Computed values

With DFT-r2SCAN, we obtain for GaZn2BiAg2Te2O12 (space group I4_1/acd, #142) a bulk modulus B_0 of 121 GPa.
Calculations on Tb3Al (space group R-3m) with DFT-r2SCAN (remark: 4f moments left out; the magnetic order is undecided) yield a maximum on-site magnetic moment of 0.15 μB, a saturation magnetization of 0.08 T, a modulus of the electron spin polarization P(E_F) of 1 % and an energy gain of the FM state over the most stable alternative spin configuration of 1 meV per magnetic atom.